Formula  Symmetry  System  Functional  Remark  Smallest-magnitude principal value of the ¹¹⁵In hyperfine tensor [MHz]  Principal ¹¹⁵In hyperfine coupling constant of intermediate magnitude [MHz]  Largest-magnitude principal value of the ¹¹⁵In hyperfine tensor [MHz]
monoclinic HfO2  -  defect pair of a titanium atom occupying a hafnium lattice site and an indium atom occupying a hafnium lattice site, charge 0, spin 1/2, about C1 symmetry, nucleus: In with 7 O at 2.10 to 2.40 Å, part of the defect, 2.34 Å from the atom with the most spin  DFT-HSE06  a lower, rearranged state exists; the isotropic part lacks core polarization  -34.9  -35.9  -38.3
InGaZnO4  P2/m  defect pair of a tungsten atom occupying an indium lattice site and a lithium atom occupying a zinc lattice site, Ga and Zn ordered in rows, charge +1, spin 1/2, on the In site with 6 O at a mean 2.19 Å, about C1 symmetry, nucleus: In with 6 O at 2.13 to 2.29 Å, 3.34 Å from the atom with the most spin  DFT-HSE06  sensitive to the k-mesh; the isotropic part lacks core polarization  397  399  416
bixbyite In2O3  Ia-3  defect pair of a zinc atom occupying an indium lattice site and a nitrogen atom occupying an oxygen lattice site, charge -1, spin 1/2, on the In site with 6 O at a mean 2.19 Å, about C1 symmetry, nucleus: In with 5 O at 2.15 to 2.28 Å and 1 N at 2.16 Å, 2.16 Å from the atom with the most spin  DFT-HSE06  the isotropic part lacks core polarization  -185  -189  -199